DFT results

| Formula | Theory | Remark | Optical constant n at 1550 nm |
|---|---|---|---|
| melt-quenched amorphous Ge–As–Te–Se (34 at.% Ge, 26 at.% As, 9 at.% Te and 31 at.% Se) | r2SCAN with HSE06's shift | a learned potential made the glass | 3.737 |
| melt-quenched amorphous Ge–Te (42 at.% Ge and 58 at.% Te) | r2SCAN with HSE06's shift | a learned potential made the glass | 4.822 |
| amorphous Ge49Sb18Se33 | r2SCAN with HSE06's shift | a learned potential made the glass | 4.435 |
| melt-quenched amorphous Ge–As–Se–S (30 at.% Ge, 11 at.% As, 52 at.% Se and 7 at.% S) | r2SCAN with HSE06's shift | a learned potential made the glass | 2.638 |